Calculations on a Fe8Al2Si(1 0 0) slab (space group C2/m) (film thickness 15.0 Å) with HISS yield a near-Fermi-level density of states (DOS, window half-width ≈ 0.2 eV) of 0.248 states/eV per atom, a spin polarization P close to the Fermi level of 5.02 % and a largest atomic spin magnetic moment of 3.232 μ_B.
Calculations on a Hf4Zr2CN5(0 1 0) slab (space group C2/m) (film thickness 14.5 Å) with LDA+SOC yield a near-Fermi-level density of states (DOS, window half-width ≈ 0.2 eV) of 0.352 states/eV per atom.
Calculations on a Ba2PtAuAl4(0 1 0) slab (space group Amm2) (film thickness 10.7 Å) with GGA-PBEsol yield a near-Fermi-level density of states (DOS, window half-width ≈ 0.2 eV) of 0.573 states/eV per atom.
Calculations on a TiCoAl4(0 1 0) slab (space group Amm2) (film thickness 7.8 Å) with LDA yield a near-Fermi-level density of states (DOS, window half-width ≈ 0.2 eV) of 0.651 states/eV per atom.
With HSE06, we obtain for the (100) surface of ScRhPtIn (space group I-4m2) (6.4 Å film) a near-Fermi-level density of states (DOS, window half-width ≈ 0.2 eV) of 0.378 states/eV per atom.
Calculations on a Rh2NiAl4(0001) slab (space group R-3m) (film thickness 13.3 Å) with GGA-PBEsol yield a near-Fermi-level density of states (DOS, window half-width ≈ 0.2 eV) of 0.360 states/eV per atom.
Calculations on a Sr4Ca3Au2(0 1 0) slab (space group C2/m) (film thickness 6.2 Å) with GGA-PBEsol yield a near-Fermi-level density of states (DOS, window half-width ≈ 0.2 eV) of 0.967 states/eV per atom.
With LDA, we obtain for a Ti2Nb(0 0 1) slab (space group I4/mmm) (film thickness 13.1 Å) a near-Fermi-level density of states (DOS, window half-width ≈ 0.2 eV) of 1.767 states/eV per atom.
With GGA-PBEsol, we obtain for a Ca3Pd2Sn3(0 1 0) slab (space group C2/m) (film thickness 6.9 Å) a near-Fermi-level density of states (DOS, window half-width ≈ 0.2 eV) of 0.565 states/eV per atom.
With GGA-PBEsol, we obtain for a La5Cu4Zn(1 0 1) slab (space group P4/mmm) (film thickness 10.6 Å) a near-Fermi-level density of states (DOS, window half-width ≈ 0.2 eV) of 0.975 states/eV per atom.
Calculations on a Ca2PtAu(1 1 0) slab (space group P4/mmm) (film thickness 5.0 Å) with HSE03 (remark: doubtful) yield a near-Fermi-level density of states (DOS, window half-width ≈ 0.2 eV) of 0.358 states/eV per atom.
With GGA-PBEsol, we obtain for the (100) surface of Ta2Mo (space group P4/nmm) (8.0 Å film) a near-Fermi-level density of states (DOS, window half-width ≈ 0.2 eV) of 1.036 states/eV per atom.